trigonal GeSi5 [#156]; PBEsol; shear modulus (VRH average): 60.42 GPa; VRH Young's modulus: 148.0 GPa; c11: 178.1 GPa; c12: 50.39 GPa; c13: 40.98 GPa